Simulation summary

Hg<sub>3</sub>Zn<sub>5</sub>S<sub>5</sub>Se<sub>3</sub> in No. 156, +2.4% (0001) biaxial strain; DFT (PBEsol); volume: 23.2 Å3/atom
Ca3Pd6SnPb2 in Immm; MACE-MPA-0 (machine-learned potential); volume: 20.3 Å3/atom